Simulation summary

A surface W atom (bonded to 2 O and 10 W, and to N of the adsorbate; 1.0 Å below the adsorbate-free surface's top heavy atom) beside the adsorbed product of the step Hf(NMe2)4 → Hf(NMe2)3* + NMe2* on W(110) with one threefold-site O atom per two top-layer W atoms (2×1 periodicity) (θ = 0.88 nm⁻²) was studied in PBEsol ΔSCF on r2SCAN+rVV10 geometries (remark: its lab check passed, but had no case like this; the product may have lower forms), where its core-level W 4f7/2 binding energy (from the Fermi level, calibrated to one measured line) equals 31.87 eV and its core-level W 4f7/2 binding-energy shift (relative to the substrate's own line) equals 0.48 eV.